Computed values

Cl/Si(100)-(2×1) at one Cl per dimer atom, reaction Cl* + PH3 → PH2* + HCl, supercell area of 1.18 nm² by r2SCAN+rVV10 → length of the new P-Si bond in the product 2.26 angstrom
clean Si(001)-2x1, one subsurface Sn just under the site, reaction PH3(g) → PH2* + H* (dissociative adsorption) at the two atoms of one dimer (bare Si and bare Si), surface supercell of 2.36 nm² by r2SCAN+rVV10 → P-Si bond length of the newly formed bond in the product 2.27 angstrom, H-Si bond length of the newly formed bond in the product 1.49 angstrom
clean Si(001)-2×1, with one As atom just under the site, reaction PH3(g) → PH2* + H* (dissociative adsorption) at the two atoms of one dimer (bare Si and bare Si), 2.36 nm² cell by r2SCAN+rVV10 → P-Si bond length of the newly formed bond in the product 2.27 angstrom, H-Si bond length of the newly formed bond in the product 1.49 angstrom
otherwise H-covered Si(001)-2×1, reaction PH3(g) → PH2* + H* (dissociative adsorption; PH2 goes to the Si atom and H to the Ge atom) at the two atoms of one dimer (bare Si and bare Ge), 2.36 nm² cell by r2SCAN+rVV10 → P-Si bond length of the newly formed bond in the product 2.27 angstrom, H-Ge bond length of the newly formed bond in the product 1.54 angstrom